Simulation summary

We ran r²SCAN on orthorhombic intermetallic Ni5CuAl6 (No. 65) and found that its N(E_F) is 0.33 per eV per atom.
When orthorhombic intermetallic Ca2RhCu (No. 38) is calculated with r²SCAN, the N(E_F) is 0.37 per eV per atom.
When orthorhombic intermetallic Ta2Ni2Ga (No. 65) is calculated with r²SCAN, the N(E_F) is 0.57 per eV per atom.
We ran r²SCAN on Y5NiRh4 (P4/mmm) and found that its N(E_F) is 0.49 per eV per atom.
When orthorhombic MgNiSi3 (magnesium nickel silicide) (No. 65) is calculated with r²SCAN, the N(E_F) is 0.22 per eV per atom.
We ran r²SCAN on rhombohedral NaYbSe2 (sodium ytterbium selenide) (No. 166) and found that its N(E_F) is 0.75 per eV per atom.
When ThHfCo2H6 (R-3m) is calculated with r²SCAN, the N(E_F) is 0.067 per eV per atom.
When tetragonal intermetallic ScTi2Co2 (No. 127) is calculated with r²SCAN, the N(E_F) is 0.88 per eV per atom.
We ran r²SCAN on orthorhombic intermetallic ScAu2In2 (No. 59) and found that its N(E_F) is 0.27 per eV per atom.
When hexagonal intermetallic LaZnSn (No. 187) is calculated with r²SCAN, the N(E_F) is 0.56 per eV per atom.
When orthorhombic Zr6RuN4 (zirconium ruthenium nitride) (No. 63) is calculated with r²SCAN, the N(E_F) is 0.39 per eV per atom.
We ran r²SCAN on monoclinic intermetallic Ti4Cu2In5 (No. 10) and found that its N(E_F) is 0.41 per eV per atom.
When orthorhombic intermetallic Zr5Mn (No. 65) is calculated with r²SCAN, the N(E_F) is 0.60 per eV per atom.
When monoclinic intermetallic La8Mg2Ag (No. 12) is calculated with r²SCAN, the N(E_F) is 1.14 per eV per atom.
When Fe4Ni5Rh2 (P-1) is calculated with r²SCAN, the N(E_F) is 0.71 per eV per atom.
When monoclinic Au5Ge2 (gold germanide) (No. 15) is calculated with r²SCAN, the N(E_F) is 0.35 per eV per atom.
We ran r²SCAN on MgAg2ZnGa2 (P21/m) and found that its N(E_F) is 0.24 per eV per atom.
We ran r²SCAN on monoclinic intermetallic PtAg4Au3 (No. 12) and found that its N(E_F) is 0.31 per eV per atom.
We ran r²SCAN on tetragonal intermetallic CoZn4 (No. 87) and found that its N(E_F) is 0.14 per eV per atom.
We ran r²SCAN on Pd2Ge (Pnma) and found that its N(E_F) is 0.19 per eV per atom.
We ran r²SCAN on tetragonal intermetallic Ti5Ta2FeCo2 (No. 127) and found that its N(E_F) is 0.94 per eV per atom.
When cubic intermetallic Nb2VW (No. 225) is calculated with r²SCAN, the N(E_F) is 0.94 per eV per atom.
When cubic Y12Co6Te (yttrium cobalt telluride) (No. 204) is calculated with r²SCAN, the N(E_F) is 0.57 per eV per atom.
When orthorhombic intermetallic Ti3MoIr (No. 63) is calculated with r²SCAN, the N(E_F) is 0.35 per eV per atom.
We ran r²SCAN on rhombohedral intermetallic Hf2Ti3Cu2 (No. 160) and found that its N(E_F) is 0.64 per eV per atom.
When rhombohedral intermetallic CoIrPt2 (No. 160) is calculated with r²SCAN, the N(E_F) is 1.20 per eV per atom.
When monoclinic intermetallic Ti2Nb6Sn (No. 12) is calculated with r²SCAN, the N(E_F) is 1.03 per eV per atom.
When NbCuP2 (Pnma) is calculated with r²SCAN, the N(E_F) is 0.36 per eV per atom.
We ran r²SCAN on monoclinic intermetallic BaSrAg (No. 12) and found that its N(E_F) is 0.94 per eV per atom.
We ran r²SCAN on Mg3ZnIn (C2/m) and found that its N(E_F) is 0.33 per eV per atom.
We ran r²SCAN on cubic Rh2As (rhodium arsenide) (No. 225) and found that its N(E_F) is 0.34 per eV per atom.
When monoclinic Na2RhO3 (sodium rhodium oxide) (No. 12) is calculated with r²SCAN, the N(E_F) is 0.14 per eV per atom.